Calculated properties

Task: estimate the DFT (r2SCAN) result for Ba₇Bi(BO₃)₆ (space group R3̄, #148).
Answer: formation energy from the elements -2.83 eV per atom